DFT results

PET-OMat-S (machine-learned potential) run on orthorhombic W2PtNi [No. 47] (remark: without LO-TO splitting) finished: highest optical phonon frequency at Γ = 211 1/cm
optB88-vdW run on cubic CuIn [No. 221] finished: computed energy band gap = 0.00 eV
revPBE run on trigonal Co3Cu4Ga [No. 156] finished: net magnetization = 0.59 Bohr magnetons per atom
DFT-r2SCAN run on monoclinic GaInO3 [No. 8] (remark: doubtful: it includes the strain energy of another functional's geometry) finished: formation energy from the elements = -1.88 eV per atom
r2SCAN+D4 run on trigonal In3GaSe3S [No. 156], +1.5% biaxial strain in the (0001) plane finished: computed E_g (direct) = 0.609 eV
DFT-PBEsol run on RuCoIr [P3m1] (remark: not the ground state) finished: net magnetization = 0.43 Bohr magnetons per atom
HSE06@PBE run on SnO, 2D form, +1.5% uniaxial strain along a shortest lattice vector finished: ionization potential (IP) = 6.12 eV
DFT (LDA) run on GaSbSeTe2, 2D form (remark: doubtful) finished: vacuum work function = 5.41 eV
DFT-PBEsol run on PtAgCuAl [Pmmm] finished: lowest zone-center optical phonon frequency (negative if imaginary) = 88.40 1/cm
DFT-PBE run on orthorhombic Hf2Ni3Si4 [No. 64], +1% biaxial strain in the (001) plane finished: DOS near E_F (about ±0.4 eV) = 0.413 states/eV per atom, energy relative to the unstrained structure = 2.668 meV per atom, half-trace of the in-plane stress tensor (compression negative) = 3.064 GPa
RPBE run on wurtzite AlSb finished: polycrystalline shear modulus in the Voigt-Reuss-Hill approximation = 29.72 GPa, E_VRH = 73.82 GPa, elastic stiffness coefficient c11 = 90.66 GPa, elastic stiffness coefficient c12 = 29.88 GPa, elastic stiffness coefficient c13 = 20.98 GPa; vs experimental value: AlSb (F-43m): shear modulus = 33 GPa (polycrystal, 298 K); AlSb (zincblende, F-43m): Young's modulus = 79.4 GPa (isotropic polycrystal average)
spline MEAM (force field) run on hexagonal Ti [No. 191], -0.5% uniaxial strain along [11-20] (remark: without LO-TO splitting) finished: highest optical phonon frequency at Γ = 213 1/cm